crystal  system  theory  remark  vibrational frequency in the harmonic approximation [1/cm]
Mo(110) (clean)  band of the scissor of CH2 bonded to C and two Mo (one mode per cell) at the reacting site after the step Et* → CH2=CH2* + H* (earlier: Et is adsorbed alone), 1.1 nm² cell  r²SCAN+rVV10  such values missed their lab check in r2SCAN+rVV10; the product may have lower forms  1395